First-principles data

[DFT (PBEsol)] single Ge atom adsorbed on Mo(100): closest Mo separation at the energetically most favourable adsorption site = 2.58 Å, height above the topmost atom of the clean surface at the most stable adsorption site = 1.30 Å, atoms-in-molecules (AIM) charge at the lowest-energy site = -0.54 e, magnitude of the adatom's Hirshfeld magnetic moment (spin only) at the lowest-energy site = 0.00 μB